Computed values

Calculations on a surface Ru atom (bonded to 6 Al and 4 Ru, and to N of the adsorbate; 0.3 Å above the adsorbate-free surface's top heavy atom; one of 2 alike) beside intact adsorbed Ta(NMe2)5 on bare RuAl(110) (coverage 1.00 per nm²) with r2SCAN on r2SCAN+rVV10 geometries (remark: at best metastable, as a reacted form is lower) yield a Bader charge on Ru in the ground state of -1.37 e and a Bader charge on Ru in the core-hole state, including the charge of the hole of -1.26 e. With r2SCAN on r2SCAN+rVV10 geometries, we obtain for a surface Ru atom (bonded to H and 9 Ru, and to C of the adsorbate; 0.1 Å above the adsorbate-free surface's top heavy atom; one of 3 alike) beside reacted Ru(EtCp)2 (split into C14H16Ru (on Ru) and 2 × H (on Ru)) on pristine ruthenium (0001) substrate (coverage 0.99 per nm²) (remark: other products may be lower) a Bader charge on Ru in the ground state of 0.16 e, a Bader charge on Ru in the core-hole state, including the charge of the hole of -0.16 e and a max–min spread in initial-state Ru 3d5/2 chemical shifts among like atoms of 0.08 eV.